DFT results

Formula, System, Theory, Remark, Result
O2 on the bare RuAl(110) surface, "coverage 1.00 per nm², intact", r²SCAN+rVV10, "at best metastable, as a reacted form is lower in r2SCAN+rVV10", "Bader charge on the adsorbate (net, positive for electron loss) -0.80 e; work function shift upon adsorption 0.36 eV; absolute Hirshfeld spin moment of the adsorbate 0.02 Bohr magnetons"
NH on Si-terminated Mo5Si3(110), -, rev-vdW-DF2, -, Bader charge on the adsorbate (net) -1.18 e; ΔΦ upon adsorption (1 adsorbate per 1.01 nm²) -0.27 eV; harmonic ν_max of the adsorbate 3396 cm-1